Computed values

Crystal & Symmetry & System & Method & Result & observed \\
\hline
ordered In0.5Ga0.5P & P3m1 & under 1 GPa pressure & PBEsol & lattice parameter along the a axis 3.967 Å; cell length c 6.569 Å; density ρ 4.572 g/cm³; avg. NN distance rNN 2.395 Å; distance from indium to the closest atom in its first coordination shell 2.483 Å; maximum first-shell In–neighbour separation r_max 2.533 Å & - \\
platinum monoboride (PtB) & I4/mmm & - & r2SCAN & lattice parameter along the a axis 3.817 Å; cell length c 7.509 Å; density ρ 12.50 g/cm³; avg. NN distance rNN 1.936 Å; mean separation ⟨d⟩ between platinum and its 4 closest neighbors 2.166 Å & PtB (hexagonal, P63/mmc): density 17.25 g/cm³ (theoretical density) \\
Fr2AgGaF6 & Fm-3m & (111) plane strained biaxially by +1.5% & HSE06 & lattice parameter along the a axis 9.053 Å; density ρ 6.606 g/cm³; avg. NN distance rNN 2.241 Å; distance from fluorine to the closest atom in its first coordination shell 1.922 Å; maximum first-shell F–neighbour separation r_max 1.922 Å; strain perpendicular to the (111) plane -1.279 % & - \\
ordered PtS0.75Se1.25 & P3m1 & (0001) plane strained biaxially by +1% & r²SCAN+D3(BJ) & lattice parameter along the a axis 3.698 Å; cell length c 20.25 Å; density ρ 8.803 g/cm³; avg. NN distance rNN 2.467 Å; distance from sulfur to the closest atom in its first coordination shell 2.435 Å; maximum first-shell S–neighbour separation r_max 2.435 Å & - \\
ordered Mg0.5Hg0.5Se & P-4m2 & - & HSE06 & lattice parameter along the a axis 4.312 Å; cell length c 5.992 Å; density ρ 5.706 g/cm³; avg. NN distance rNN 2.604 Å; mean separation ⟨d⟩ between selenium and its 4 closest neighbors 2.626 Å & - \\
FeSi2 & P4/mmm & +1% uniaxial strain along [001] & r2SCAN & lattice parameter along the a axis 2.674 Å; cell length c 5.159 Å; density ρ 5.044 g/cm³; avg. NN distance rNN 2.353 Å; distance from iron to the closest atom in its first coordination shell 2.353 Å; maximum first-shell Fe–neighbour separation r_max 2.353 Å & unstrained FeSi2 (ferdisilicite (tetragonal), P4/mmm): density 4.99 g/cm³; unstrained FeSi2 (ζ, tP3, P4/mmm): a = 2.69 Å \\
ordered Hf0.5Zr0.5SeTe & Pm & - & r²SCAN+D3(BJ) & lattice parameter along the a axis 6.497 Å; unit cell dimension b 3.875 Å; cell length c 6.708 Å; density ρ 6.715 g/cm³; avg. NN distance rNN 2.740 Å; β (conventional cell) 90.00 ° & - \\
MnHgSe2 & R-3m & - & PBEsol & lattice parameter along the a axis 3.354 Å; cell length c 26.47 Å; density ρ 7.986 g/cm³; avg. NN distance rNN 2.658 Å & - \\
HgTl2PbCl4 & C2/m & - & r2SCAN & lattice parameter along the a axis 13.55 Å; unit cell dimension b 4.372 Å; cell length c 9.004 Å; density ρ 6.395 g/cm³; avg. NN distance rNN 3.008 Å; β (conventional cell) 111.0 ° & - \\
Sc2CCl2 & R-3m & - & r²SCAN+D3(BJ) & lattice parameter along the a axis 3.424 Å; cell length c 26.48 Å; density ρ 3.203 g/cm³; avg. NN distance rNN 2.428 Å; mean separation ⟨d⟩ between scandium and its 6 closest neighbors 2.453 Å & a = 3.435, c = 26.604 Å (3R) \\
InAlPAs & R3m & at 1 GPa & r2SCAN & lattice parameter along the a axis 4.077 Å; cell length c 19.93 Å; density ρ 4.300 g/cm³; avg. NN distance rNN 2.422 Å; distance from phosphorus to the closest atom in its first coordination shell 2.347 Å; maximum first-shell P–neighbour separation r_max 2.521 Å & - \\
NaLiS & P4/nmm & - & HSE06 & lattice parameter along the a axis 4.016 Å; cell length c 6.493 Å; density ρ 1.966 g/cm³; avg. NN distance rNN 2.571 Å & a = 4.026, c = 6.495 Å (anti-PbFCl) \\
LiInRuH6 & P312 & - & r2SCAN & lattice parameter along the a axis 4.651 Å; cell length c 4.748 Å; density ρ 4.272 g/cm³; avg. NN distance rNN 1.774 Å & - \\
ordered In0.75Al0.25P0.625As0.375 & Cm & - & r2SCAN & lattice parameter along the a axis 13.76 Å; unit cell dimension b 4.144 Å; cell length c 14.40 Å; density ρ 4.612 g/cm³; avg. NN distance rNN 2.508 Å; β (conventional cell) 100.1 ° & - \\
ordered CdS0.25Se0.75 & P3m1 & - & r2SCAN & lattice parameter along the a axis 4.295 Å; cell length c 14.01 Å; density ρ 5.333 g/cm³; avg. NN distance rNN 2.612 Å & - \\
Be5Pd & F-43m & - & r2SCAN & lattice parameter along the a axis 5.975 Å; density ρ 4.716 g/cm³; avg. NN distance rNN 2.232 Å & a = 5.98 Å (C15, ordered); Be5Pd (phase not stated): density 4.67 g/cm³ (X-ray density) \\
PtAu5 & Cmmm & (100) plane strained biaxially by -1.2% & r2SCAN & lattice parameter along the a axis 4.251 Å; unit cell dimension b 11.93 Å; cell length c 4.025 Å; density ρ 19.20 g/cm³; avg. NN distance rNN 2.818 Å; distance from gold to the closest atom in its first coordination shell 2.812 Å & - \\
LaSi2TaO8 & I-4m2 & - & r2SCAN & lattice parameter along the a axis 6.880 Å; cell length c 5.985 Å; density ρ 5.910 g/cm³; avg. NN distance rNN 1.739 Å & - \\
ScNbMoGa & P4mm & (110) plane strained biaxially by +1% & r2SCAN & lattice parameter along the a axis 3.346 Å; cell length c 6.348 Å; density ρ 7.092 g/cm³; avg. NN distance rNN 2.783 Å; distance from molybdenum to the closest atom in its first coordination shell 2.703 Å; strain perpendicular to the (110) plane -0.874 % & - \\
chalcopyrite cadmium germanium diarsenide & I-42d & - & r2SCAN & lattice parameter along the a axis 5.981 Å; cell length c 11.30 Å; density ρ 5.504 g/cm³; avg. NN distance rNN 2.496 Å; distance from arsenic to the closest atom in its first coordination shell 2.446 Å; maximum first-shell As–neighbour separation r_max 2.647 Å & a = 5.943, c = 11.217 Å (tetragonal), density 5.6 g/cm³ (chalcopyrite, 298 K, crystalline) \\
epsilon-dititanium nitride & P42/mnm & - & r2SCAN & lattice parameter along the a axis 4.935 Å; cell length c 3.023 Å; density ρ 4.950 g/cm³; avg. NN distance rNN 2.072 Å & a = 4.943, c = 3.036 Å (anti-rutile type, 298 K), density 4.913 g/cm³ (X-ray density) \\
SnSi6C & P3m1 & under 5 GPa pressure & PBEsol & lattice parameter along the a axis 3.651 Å; cell length c 12.50 Å; density ρ 3.442 g/cm³; avg. NN distance rNN 2.232 Å; distance from carbon to the closest atom in its first coordination shell 2.156 Å; maximum first-shell C–neighbour separation r_max 2.172 Å & - \\
Al2BiSbTe4 & P2/m & under 3 GPa pressure & r2SCAN & lattice parameter along the a axis 6.945 Å; unit cell dimension b 4.002 Å; cell length c 8.011 Å; density ρ 6.970 g/cm³; avg. NN distance rNN 2.912 Å; distance from bismuth to the closest atom in its first coordination shell 3.204 Å & - \\
tetragonal hafnium dioxide & - & under 5 GPa pressure & r2SCAN & lattice parameter along the a axis 3.540 Å; cell length c 5.114 Å; density ρ 10.91 g/cm³; avg. NN distance rNN 2.049 Å; distance from hafnium to the closest atom in its first coordination shell 2.049 Å; maximum first-shell Hf–neighbour separation r_max 2.049 Å & HfO2 (tetragonal, P42/nmc) at ambient pressure: density 10.01 g/cm³ (theoretical density) \\